{"compound": "Ge2 Hf2 N10 Sc3 Ti2", "space_group": "No. 164", "method": "r²SCAN+rVV10", "magnetic moment [μB/atom]": 0.00}
{"compound": "Br1 F3 Sr1", "space_group": "No. 187", "method": "PBE0", "optical permittivity ε_opt": 2.30, "lowest zone-centre optical mode frequency [cm-1]": 72, "ω_max(Γ) with LO–TO splitting [cm-1]": 520}
{"compound": "LaGaN2", "space_group": "P3121", "method": "r2SCAN", "density [g cm⁻³]": 6.46, "formation energy with respect to competing phases [meV atom⁻¹]": 27, "E_coh [eV atom⁻¹]": 5.17}
{"compound": "C1 La1 Ni1", "space_group": "No. 131", "method": "r2SCAN", "magnetic moment [μB/atom]": 0.00}